Calculated properties

Sn2GaLu in P4/nmm; r²SCAN; ρ 8.769 g cm⁻³; avg. NN distance rNN 3.026 angstrom; length of lattice vector a 4.389 angstrom; lattice parameter c 9.478 angstrom; mean bond length between the Ga site and its 12 nearest neighbours 3.086 angstrom